With r²SCAN+rVV10, we obtain for a neutral Zn vacancy defect (Vac$_\text{Zn}$) in Sr$_{2}$Zn$_{2}$As$_{3}$ (space group No. 12) (Zn-rich) a formation energy of 1.1 eV. With DFT-r2SCAN, we obtain for a neutral Zn vacancy defect (Vac$_\text{Zn}$) in La$_{2}$Ag$_{2}$Zn$_{15}$ (space group No. 166) (Zn-rich) a formation energy of 1.0 eV. Calculations on a neutral In vacancy defect (Vac$_\text{In}$) in CuAu-I ordered In$_{0.5}$Ga$_{0.5}$As (In-rich) with DFT-r2SCAN yield a formation energy of 3.5 eV. Calculations on a neutral Au vacancy defect (Vac$_\text{Au}$) in Na$_{2}$AuAs (space group No. 63) (Au-rich) with r²SCAN+rVV10 yield a formation energy of 1.4 eV. With r²SCAN+rVV10, we obtain for a neutral Ge vacancy defect (Vac$_\text{Ge}$) in Bi$_{2}$GeS$_{4}$ (space group No. 166) (Ge-rich) a formation energy of 1.0 eV. With DFT-r2SCAN, we obtain for a neutral As vacancy defect (Vac$_\text{As}$) in osarsite (OsAsS) (space group No. 14) (As-rich) a formation energy of 4.0 eV. Calculations on a neutral N vacancy in Sc4ZrN4 (space group R-3m) (N-rich) with DFT-r2SCAN yield a formation energy of 4.2 eV. Calculations on a neutral Li vacancy defect (Vac$_\text{Li}$) in Li$_{2}$Ag$_{5}$Cd (space group No. 55) (Li-rich) with DFT-r2SCAN yield a formation energy of 1.2 eV. Calculations on a neutral O vacancy defect (Vac$_\text{O}$) in ilmenite CdTiO$_{3}$ (space group No. 148) (O-rich) with DFT-r2SCAN yield a formation energy of 4.5 eV. Calculations on a neutral Ni vacancy defect (Vac$_\text{Ni}$) in NaLaNi (space group No. 63) (Ni-rich) with DFT-r2SCAN yield a formation energy of 0.3 eV. Calculations on a neutral O vacancy defect (Vac$_\text{O}$) in Ba$_{4}$In$_{6}$O$_{13}$ (space group No. 45) (O-rich) with DFT-r2SCAN yield a formation energy of 3.2 eV. With r²SCAN+U, we obtain for a neutral O vacancy defect (Vac$_\text{O}$) in LiLa$_{2}$RuO$_{6}$ (space group No. 14) (O-rich) a formation energy of 3.7 eV. With DFT-r2SCAN, we obtain for a neutral O vacancy defect (Vac$_\text{O}$) in ZnTeO$_{4}$ (space group No. 14) (O-rich) a formation energy of 1.4 eV. With DFT-r2SCAN, we obtain for a neutral Nb vacancy defect (Vac$_\text{Nb}$) in R-Nb$_{2}$O$_{5}$ (Nb-rich) a formation energy of 13.3 eV. Calculations on a neutral O vacancy defect (Vac$_\text{O}$) in MgFe$_{2}$O(PO$_{4}$)$_{2}$ (space group No. 62) (O-rich) with r²SCAN+U yield a formation energy of 3.1 eV. Calculations on a neutral In vacancy defect (Vac$_\text{In}$) in Na$_{3}$AgIn$_{2}$ (space group No. 227) (In-rich) with DFT-r2SCAN yield a formation energy of 1.2 eV. Calculations on a neutral N vacancy in MgIn2N2 (space group R-3m) (N-rich) with DFT-r2SCAN yield a formation energy of 0.9 eV. With DFT-r2SCAN, we obtain for a neutral Ca vacancy defect (Vac$_\text{Ca}$) in CaRh$_{2}$B$_{2}$ (space group No. 70) (Ca-rich) a formation energy of 3.5 eV. With DFT-r2SCAN, we obtain for a neutral O vacancy defect (Vac$_\text{O}$) in Sr$_{2}$NiScPO$_{3}$ (space group No. 129) (O-rich) a formation energy of 6.0 eV. With DFT-r2SCAN, we obtain for a neutral Ca vacancy defect (Vac$_\text{Ca}$) in Ca$_{2}$Pt$_{4}$Al$_{3}$ (space group No. 64) (Ca-rich) a formation energy of 3.2 eV. With r²SCAN+rVV10, we obtain for a neutral Se vacancy defect (Vac$_\text{Se}$) in ordered CdSe$_{0.5}$S$_{0.5}$ (space group No. 156) (Se-rich) a formation energy of 2.7 eV. With DFT-r2SCAN, we obtain for a neutral Y vacancy in Y2In (space group Pnma) (Y-rich) a formation energy of 1.4 eV. With r²SCAN+rVV10, we obtain for a neutral Cd vacancy in AgCd2InSe4 (space group I-42m) (Cd-rich) a formation energy of 3.0 eV. With DFT-r2SCAN, we obtain for a neutral O vacancy defect (Vac$_\text{O}$) in cubic pyrochlore Y$_{2}$Ge$_{2}$O$_{7}$ (O-rich) a formation energy of 5.5 eV. With DFT-r2SCAN, we obtain for a neutral Sr vacancy defect (Vac$_\text{Sr}$) in Sr$_{14}$Sn$_{3}$As$_{12}$ (space group No. 146) (Sr-rich) a formation energy of 3.0 eV. Calculations on a neutral O vacancy defect (Vac$_\text{O}$) in CaCu$_{3}$Ru$_{4}$O$_{12}$ (space group No. 204) (O-rich) with DFT-r2SCAN yield a formation energy of 3.6 eV. With r²SCAN+rVV10, we obtain for a neutral Te vacancy defect (Vac$_\text{Te}$) in Hg$_{3}$In$_{2}$Te$_{6}$ (space group No. 5) (Te-rich) a formation energy of 1.3 eV. With r²SCAN+rVV10, we obtain for a neutral Te vacancy defect (Vac$_\text{Te}$) in Sr$_{2}$Bi$_{2}$Te$_{5}$ (space group No. 164) (Te-rich) a formation energy of 2.2 eV. Calculations on a neutral O vacancy defect (Vac$_\text{O}$) in Bi$_{10}$Mo$_{3}$O$_{24}$ (space group No. 5) (O-rich) with DFT-r2SCAN yield a formation energy of 3.4 eV. Calculations on a neutral O vacancy in Hf3GeO8 (space group I-42m) (O-rich) with DFT-r2SCAN yield a formation energy of 4.4 eV. With DFT-r2SCAN, we obtain for a neutral In vacancy defect (Vac$_\text{In}$) in ScPt$_{2}$In$_{7}$ (space group No. 139) (In-rich) a formation energy of 0.9 eV. With DFT-r2SCAN, we obtain for a neutral Ni vacancy in FeCo4Ni8 (space group C2/m) (Ni-rich) a formation energy of 1.6 eV.